DD-RSH-CAM predicts that Sb at the In position (Sb_{In}) in thortveitite-type indium disilicate (1 in 10) has a theoretical largest spacing between adjacent energy levels near the Fermi level of 4.876 eV and a theoretical highest occupied to lowest unoccupied eigenvalue gap of 4.876 eV. PET-OMAD-S (machine-learned potential) predicts that CdPb₃SSeTe₂ in Fmmm has a heat of formation of -0.39 eV atom⁻¹. PBEsol predicts that Cu2PdCo4Ni in P4/mmm has an atomic volume of 11.2 Å³ per atom. HSE12 predicts that HfIn₇Bi₈ in Imm2 (middle pair) has an electronic DOS in a window of about ±0.4 eV centered on the Fermi energy of 0.318 states/eV per atom. HSE06 predicts that Na₂ZnPH (100) in P2₁/m (12.0 Å film) has a γ_surf of 0.28 J m⁻². PBEsol gives Zr₂Ti₂CrN₅ in I4/mmm a net magnetic moment μ of 0.25 μB per atom. PBEsol predicts that HfPdCuSi2 in I-4m2 has an incompressibility of 174 GPa. HSE06 gives a (010) film of NbW₂Mo (about 9 Å thick (on the ordered crystal's own axes), with V for the outermost Mo) an electronic DOS in a window of about ±0.2 eV centered on the Fermi energy of 0.565 states/eV per atom. PBEsol gives CsK2AsO4 in I-42m a softest optical mode frequency at q = 0 (negative if unstable) of 39.01 cm^-1. r2SCAN gives Cd₄S₃Se in R3m a lattice parameter a of 4.199 Å and a unit-cell edge length c of 82.39 Å. rVV10 predicts that Ru9Ir5 in P3m1 has an electronic DOS in a window of about ±0.4 eV centered on the Fermi energy of 0.897 states/eV per atom. PBEsol gives Gd₂B₃C₂ in Cmmm a lattice parameter a of 3.383 Å, a unit-cell parameter b of 13.65 Å, a unit-cell edge length c of 3.665 Å, a density ρ of 7.281 g/cm³, an average nearest-neighbor distance of 1.777 Å and a min. internuclear distance of 1.441 Å. PBEsol gives a neutral S vacancy (V_{S}) in La₈AsSe₄S₃ in R3̄m (32-atom cell, from the pure elements) a formation enthalpy of 5.11 eV. LDA gives In₄B₄P₂Sb₃As₃ in Fmm2 an electronic DOS in a window of about ±0.4 eV centered on the Fermi energy of 0.103 states/eV per atom. PBEsol gives a neutral Mn vacancy (site 1 of 4) in Hf3NbMn8 in R3m (36-atom cell, from the pure elements) a formation enthalpy of 2.64 eV. PBEsol gives Al substituting for Ge in MgPt7Ge2Bi2 in Fmmm (1 in 4) an energy of substitution of -0.04 eV.